Compound & Symmetry & Case & Method & Remark & Anisotropic component (A∥ − A$_{iso}$)/2 of the ⁹¹Zr hyperfine tensor [MHz] \\
\hline
monoclinic zirconium(IV) oxide & P2$_{1}$/c & gold dopant on a zirconium site (Au$_{Zr}$), charge 0, spin 1/2, about C1 symmetry, nucleus: Zr with 7 O at 2.06 to 2.25 Å, 4.77 Å from the atom with the most spin & HSE06 & this charge is never the stable one; the isotropic part lacks core polarization & -0.51 \\